First-principles data

- ZrTi2Ir2RhIn3 (Amm2, #38): r2SCAN+SOC (remark: doubtful: it includes the strain energy of another functional's geometry) excess enthalpy over a mechanical mixture of P-62m Zr3Ir2RhIn3 and P-62m Ti3Ir2RhIn3 13.70 meV per atom